Calculated properties

1. galena (PbS) (Fm-3m): BLYP highest Γ phonon frequency (with NAC) 201 1/cm, longitudinal optical phonon frequency at the Γ point 201 1/cm; vs experiment: zone-centre LO phonon = 212 cm⁻¹ (single crystal, 298 K, infrared reflectivity oscillator fit)